formula & system & functional & remark & result \\
\hline
H/Si(001)-(2×1), H-covered everywhere but the reaction site & reaction AsH2C(CH3)3(g) → AsHC(CH3)3* + H* (dissociative adsorption) at the two atoms of one dimer (bare Ge and bare Ge), 2.36 nm² surface cell & RPBE//r²SCAN+rVV10 & not checked against measurements & reactant adsorption energy (negative if bound) -0.29 eV; energy of reaction, from isolated reactants to product -0.95 eV \\
mono-H-terminated Si(100)-(2×1) (one H bonded to each dimer atom) & etch step (*Ge)(*Si)(*SiH)SiF + HF(g) → (*Ge)(*SiH)SiF2 + *SiH (HF breaking the Si-Si back bond; Ge in place of one of the site's Si neighbours), 1.18 nm² surface cell & ωB97M-V//r²SCAN+rVV10 & not checked against measurements & reactant adsorption energy before reaction (negative means binding) -0.37 eV; reaction energy referenced to the separated reactants -0.92 eV \\
low-cristobalite SiO2(101) with 4.9 single silanol groups per square nanometre & reaction O-AlMe2* + H2O → O-AlMe(OH)* + CH4 (co-reactant's ligand exchange; following O-H* + AlMe3 → O-AlMe2* + CH4; the grafted Al is bonded to one O and one OH of the surface), 1.63 nm² surface cell & ωB97M-V//r²SCAN+rVV10 with a CCSD(T) cluster correction & not checked against measurements & reactant adsorption energy (negative if bound) -0.89 eV; E_rxn (separated products vs. separated reactants) -1.51 eV; reaction energy from separated reactants to adsorbed products, before desorption -1.12 eV \\
Cl-terminated Ge(111) (one Cl per surface Ge atom) & etch step (*Ge)3GeCl + NH3(g) → (*Ge)3Ge(NH2) + HCl(g) (NH3 replacing Cl), 1.25 nm² surface cell & RPBE//r²SCAN+rVV10 & not checked against measurements & E_ads of the reactant (negative if bound) 0.06 eV \\
otherwise hydrogen-passivated GaN(0001) with an in-plane strain of +1.5% & reaction NH3(g) + CH3* → NH2* + CH4(g) (exchange with a surface group; the molecule's H atom bonds to the surface group's C atom, and the rest of the molecule stays on the surface) at a surface Ga atom, θ(H) = 3/4, H adsorbed on a neighbouring Ga atom, in-plane cell area 1.08 nm² & r²SCAN+rVV10 & not checked against measurements & reactant adsorption energy (negative if bound) -1.95 eV; E_rxn (separated products vs. separated reactants) -0.68 eV; reaction energy from separated reactants to adsorbed products, before desorption -0.69 eV; E_des (product) 0.02 eV \\
a-InGaZnO4 surface, no adsorbates & etch step *In + *OH + HBr(g) → *In-Br + H2O(g) (HBr turning OH into H2O, with its Br going to In; once the site has reacted with 1 HBr), 1.16 nm² surface cell & RPBE//r²SCAN+rVV10 & not checked against measurements; one patch of a glass that a learned potential made; the reference surface relaxed to a lower form & reactant adsorption energy before reaction (negative means binding) -0.16 eV \\
fluorinated w-ZnO(10-10) (11.9 F/nm²) & ligand transfer F* + SiCl(CH3)3 → Cl* + SiF(CH3)3, which hands Cl to a top Zn atom (originally bonded to 4 F and 1 O), 1.34 nm² surface cell & r²SCAN+rVV10 & not checked against measurements; the surface is metastable, as it has a lower form & reactant adsorption energy before reaction (negative means binding) -0.71 eV; reaction energy at infinite separation of both reactants and products -0.94 eV; reaction energy from the separated reactants to the adsorbed products, before desorption -1.18 eV; reaction energy of the product desorption step 0.25 eV \\
clean (0001) facet of α-Al2O3 & ligand transfer O* + Hacac → O-H* + acac*, which hands acac to a top Al atom (originally bonded to 3 O), 1.37 nm² surface cell & ωB97M-V//r²SCAN+rVV10 & not checked against measurements & reactant adsorption energy before reaction (negative means binding) -2.16 eV; reaction energy referenced to the separated reactants -3.15 eV \\
hydroxylated monoclinic HfO2(001), with 7.6 bridging OH per nm² & reaction O-H* + Sn(NMe2)4 → O-Sn(NMe2)3* + HNMe2 (first ligand exchange), 1.06 nm² cell & RPBE//r²SCAN+rVV10 & not checked against measurements & reactant adsorption energy (negative if bound) 1.18 eV; E_rxn (separated products vs. separated reactants) 0.42 eV; reaction energy at the most stable site found, from separated reactants to separated products 0.12 eV; reaction energy from separated reactants to adsorbed products, before desorption 0.99 eV; E_des (product) -0.57 eV \\
six-coordinate site of α-AlF3(01-12) & ligand transfer F* + HCl → Cl* + HF, which hands Cl to a top Al atom (originally bonded to 6 F), 1.92 nm² surface cell & ωB97M-V//r²SCAN+rVV10 & not checked against measurements & reactant adsorption energy before reaction (negative means binding) -0.96 eV; reaction energy at infinite separation of both reactants and products 0.31 eV; reaction energy from the separated reactants to the adsorbed products, before desorption -1.01 eV; reaction energy of the product desorption step 1.32 eV \\
β-Si3N4(0001) surface with 6.0 NH2/nm² and 6.0 NH/nm² & reaction N-H* + Mo(NtBu)2(NMe2)2 → N-Mo(NtBu)2(NMe2)* + HNMe2 (first ligand exchange), 1.50 nm² surface cell & r²SCAN+rVV10 & not checked against measurements & reactant adsorption energy (negative if bound) -0.80 eV; E_rxn (separated products vs. separated reactants) -0.68 eV; reaction energy from separated reactants to adsorbed products, before desorption -0.56 eV \\
LaF3 surface with (0001) orientation & ligand transfer F* + In(CH3)3 → CH3* + InF(CH3)2, which hands CH3 to a top La atom (originally bonded to 9 F), 1.33 nm² surface cell & ωB97M-V//r²SCAN+rVV10 & not checked against measurements & reactant adsorption energy before reaction (negative means binding) -1.07 eV; reaction energy at infinite separation of both reactants and products 1.73 eV \\
adsorbate-free Si(001)-(2×1) & reaction SiH3CH3(g) → SiH2CH3* + H* (dissociative adsorption; SiH2CH3 goes to the As atom and H to the Si atom) at the two atoms of one dimer (bare Si and bare As), 2.36 nm² surface cell & r²SCAN+rVV10 & not checked against measurements & reactant adsorption energy (negative if bound) -0.54 eV; energy of reaction, from isolated reactants to product -1.39 eV \\